{"compound": "Ge2Ga2Te5", "space_group": "P-3m1", "system": "+0.5% biaxial strain in the (0001) plane", "method": "r2SCAN+rVV10", "strain normal to the (0001) plane [%]": -0.438}
{"compound": "Mo3Sb", "space_group": "Pm-3n, #223", "system": "+3% (001) biaxial strain, out-of-plane dimension fixed", "method": "r²SCAN", "mean distance to the nearest neighbour [Å]": 2.658, "shortest distance from Sb to its first shell of neighbours [Å]": 2.869, "longest distance from Sb to its first shell of neighbours [Å]": 2.930}
{"compound": "WC-type MoC", "system": "+1.5% (0001) biaxial strain", "method": "SCAN", "density of states within about 0.2 eV of the Fermi level [states/eV per atom]": 0.205, "mean Fermi velocity [10⁵ m/s]": 5.736, "energy relative to the unstrained cell [meV/atom]": 9.958, "mean in-plane stress, positive in tension [GPa]": 11.29}
{"compound": "ordered Hf0.25Zr0.75S0.75Se1.25", "space_group": "Cm, #8", "system": "+3% [010]/[100] shear strain", "method": "rev-vdW-DF2", "energy relative to the unstrained cell [meV/atom]": 0.821, "shear stress [GPa]": 0.371}
{"compound": "La3Li2Sn2", "space_group": "Immm, #71", "system": "+1.2% (001) biaxial strain", "method": "AM05", "density of states within about 0.2 eV of the Fermi level [states/eV per atom]": 0.997}
{"compound": "In2BPAs2", "space_group": "Imm2, #44", "method": "r²SCAN", "formation energy [eV per atom]": 0.00}
{"compound": "Co21B6Sn2", "space_group": "Fm-3m, #225", "method": "GGA-PBEsol", "density of states within about 0.4 eV of the Fermi level [states/eV per atom]": 1.188, "spin polarisation near the Fermi level [%]": -38.97, "largest spin moment on one atom [μB]": 1.716}
{"compound": "InAl7As7P", "space_group": "Cm", "system": "+3% biaxial strain in the (100) plane", "method": "GFN1-xTB (tight binding)", "energy relative to the unstrained cell [meV/atom]": 14.07, "mean in-plane stress, positive in tension [GPa]": 3.260}
{"compound": "BiNbO4", "space_group": "C2/c, #15", "system": "+1.5% (010) biaxial strain, out-of-plane dimension fixed", "method": "SevenNet-l3i5 (machine-learned potential)", "energy relative to the unstrained cell [meV/atom]": 5.423, "mean in-plane stress, positive in tension [GPa]": 4.052}
{"compound": "In4AlP3Bi2", "space_group": "I-4m2", "method": "AM05", "volume [Å³ per atom]": 29.5}
{"compound": "tetragonal rutile VO2", "system": "uniaxially strained by -0.75% along [110]", "method": "revTPSS", "density of states within about 0.2 eV of the Fermi level [states/eV per atom]": 0.471, "spin polarisation near the Fermi level [%]": 99.80, "largest spin moment on one atom [μB]": 1.049}
{"compound": "PdNiCu3", "space_group": "C2/c, #15", "system": "in the unit cell of PdAuCu3", "method": "HSE12", "theoretical band gap [eV]": 0.00}
{"compound": "Sn2ReS3Se3", "space_group": "Cm, #8", "method": "HSE", "theoretical band gap [eV]": 0.00}
{"compound": "PuOs2Ge2", "space_group": "I4/mmm", "method": "GGA-PBEsol", "magnetic moment [μB per atom]": 1.01}
{"compound": "Pt4Cu3", "space_group": "R3, #146", "system": "uniaxially strained by -1.5% along [1-100]", "method": "GGA-PBEsol", "density of states within about 0.2 eV of the Fermi level [states/eV per atom]": 0.805, "energy relative to the unstrained cell [meV/atom]": 2.231, "uniaxial stress, positive in tension [GPa]": -3.187}
{"compound": "Pt8Cu3AgGa4", "space_group": "Immm, #71", "system": "at p = 10 GPa", "method": "r²SCAN", "theoretical band gap [eV]": 0.00}
{"compound": "Ni6PtPd", "space_group": "Fm-3m, #225", "method": "PET-OMat-S (machine-learned potential)", "lowest optical phonon at the zone centre (negative if imaginary) [cm⁻¹]": 89.62}
{"compound": "Pb4SnS3Se2", "space_group": "I4/mmm", "system": "+1% uniaxial strain along [110]", "method": "r²SCAN", "energy relative to the unstrained cell [meV/atom]": 1.035, "uniaxial stress, positive in tension [GPa]": 1.233}
{"compound": "GeSi3C3Sn", "space_group": "P3m1, #156", "system": "uniaxially strained by -3% along [0001]", "method": "r²SCAN", "density of states within about 0.4 eV of the Fermi level [states/eV per atom]": 0.099, "uniaxial stress, positive in tension [GPa]": -10.99}
{"compound": "FePt6Ni", "space_group": "P4/mmm, #123", "system": "-1% (001) biaxial strain", "method": "PBEsol+SOC", "density of states within about 0.2 eV of the Fermi level [states/eV per atom]": 1.165, "largest spin moment on one atom [μB]": 3.081, "largest orbital moment on one atom, in size [μB]": 0.089}
{"compound": "RuNiAl2", "space_group": "P4/mmm, #123", "method": "PET-OMat-S (machine-learned potential)", "shear modulus (Hill average) [GPa]": 109.2, "Young's modulus (Hill average) [GPa]": 272.6, "elastic constant C11 [GPa]": 324.1, "elastic constant C12 [GPa]": 89.09, "elastic constant C13 [GPa]": 125.6, "elastic constant C33 [GPa]": 293.6}
{"compound": "Fe5In", "space_group": "P4/mmm, #123", "method": "r²SCAN", "density of states within about 0.2 eV of the Fermi level [states/eV per atom]": 0.673, "spin polarisation near the Fermi level [%]": -53.77, "largest spin moment on one atom [μB]": 2.811}
{"compound": "SnSi6C3Ge4", "space_group": "Cm", "method": "PET-OMat-S (machine-learned potential)", "shear modulus (Hill average) [GPa]": 40.40, "Young's modulus (Hill average) [GPa]": 98.86, "Poisson's ratio (Hill average)": 0.224, "longitudinal speed of sound in a polycrystal [km/s]": 5.111, "transverse speed of sound in a polycrystal [km/s]": 3.050, "elastic Debye temperature [K]": 392.7}
{"compound": "YCr4Cu3O12", "space_group": "Im-3, #204", "method": "rMS-RPBEl", "remark": "doubtful", "magnetic moment [μB per atom]": 0.30}
{"compound": "Nb2NiAl3", "space_group": "P63/mmc, #194", "system": "-2.4% (10-10) biaxial strain", "method": "r²SCAN", "density of states within about 0.4 eV of the Fermi level [states/eV per atom]": 0.423, "energy relative to the unstrained cell [meV/atom]": 21.87, "mean in-plane stress, positive in tension [GPa]": -10.13}
{"compound": "2H-VS2", "space_group": "P63/mmc, #194", "method": "HSE06+D3(BJ)", "remark": "doubtful", "theoretical band gap [eV]": 0.65}
{"compound": "CoNi", "space_group": "Pmma", "system": "at 5 GPa", "method": "DFT-LDA", "remark": "doubtful", "magnetocrystalline anisotropy (positive for an easy axis) [meV/atom]": -0.006, "magnetocrystalline anisotropy per volume (positive for an easy axis) [MJ/m³]": -0.101, "observed": "Co0.5Ni0.5 (alloy, Fm-3m) at ambient pressure: magnetic anisotropy constant -0.0108 MJ/m³ (293 K, K1; composition in %)"}
{"compound": "C18H12F4", "space_group": "P-1, #2", "method": "r2SCAN+rVV10", "formation energy [eV per atom]": -0.26}
{"compound": "TiNi3Ge2", "space_group": "P63/mmc", "method": "DFT-LDA", "remark": "doubtful: it includes the strain energy of another functional's geometry", "formation energy [eV per atom]": -0.52}
{"compound": "NbTiMoS6", "space_group": "P3m1, #156", "method": "rVV10", "theoretical band gap [eV]": 0.00}
{"compound": "SnH2Br2", "space_group": "C2/c, #15", "method": "HSE06+D3", "theoretical smallest direct gap [eV]": 5.038}
{"compound": "V2RhAuNi8", "space_group": "P-4m2, #115", "method": "MACE-MPA-0 (machine-learned potential)", "volume [Å³ per atom]": 12.2}